Calculated properties

crystal	symmetry	system	functional	remark	average distance between the defect Si atom and 4 neighboring N atoms [angstrom]
wurtzite AlN	P63mc	Si on Al's site next to Zn on Al's site, charge 0, C1 symmetry	HSE06 at r2SCAN's lattice	-	1.771
wurtzite gallium(III) nitride	-	Si_Ga–Cd_Ga complex, charge state 0, C1 symmetry	HSE06 at r2SCAN's lattice	the defect has a further local mode, which wasn't calculated	1.773